We ran HSE06@PBE on Al1 In1 S3 (R3c) (+2% (0001) biaxial strain, out-of-plane dimension fixed) and found that its calculated smallest direct gap is 2.425 eV.

When Cu1 V3 Zr2 (R-3m) is calculated with PET-OMat-S (machine-learned potential), the formation energy is -0.01 eV/atom.

We ran HSE06+D3(BJ) on C16H12N2O8PtS4 (P-1) (remark: doubtful: the cell isn't fully relaxed) and found that its calculated smallest direct gap is 2.137 eV and its hole mass (harmonic mean over directions) is 7.592 m_e.

We ran r2SCAN+D3(BJ) on O2 S1 Se1 Te2 (Pm) (+2% (001) biaxial strain, out-of-plane dimension fixed) and found that its mean electron effective mass is 0.27 m_e.

When Ba2MgSO6 (Fm-3m) is calculated with DFT (PBEsol), the bulk modulus is 138 GPa.

When Cu1 Ga2 Ni1 Zr8 (P422) is calculated with MACE-MPA-0 (machine-learned potential) (remark: doubtful: the cell is unstable against strain in DFT), the elastic constant C44 is 39.15 GPa, the Poisson's ratio (Hill average) is 0.363, the longitudinal speed of sound in a polycrystal is 4.524 km/s, the transverse speed of sound in a polycrystal is 2.096 km/s and the elastic Debye temperature is 260.2 K.

We ran DFT (PBEsol) on Au2 Cr1 Ni1 (I-4m2) (ε_[110] = -3.6%, uniaxial) and found that its calculated band gap is 0.00 eV.

We ran r2SCAN meta-GGA on Al1 Sb1 Sn1 (P-3m1) and found that its formation energy is -0.05 eV/atom.

We ran DFT (PBEsol) on F4 Np1 (I41/amd) and found that its density is 6.647 g/cm³, its mean distance to the nearest neighbour is 2.185 Å, its lattice constant a is 6.951 Å, its lattice constant c is 6.474 Å and its mean distance from the F site to its 4 nearest neighbours is 2.396 Å. Experiment gives F4 Np1 (monoclinic, ZrF4 type, C2/c) a density of 6.8 g/cm³.

We ran rev-vdW-DF2 on Pt2 S6 V1 (P-3m1) and found that its volume is 18.2 Å³/atom.

When Au1 Ba4 Pt2 Zn1 (P-6m2) is calculated with r2SCAN+rVV10 (remark: doubtful: the average over energy may be far from the value at the Fermi level itself, and can even change the other way), the density of states within about 0.2 eV of the Fermi level is 0.692 states/eV per atom.

When Ru2RhNiAl4 (P4mm) is calculated with r2SCAN meta-GGA, the bulk modulus is 205 GPa.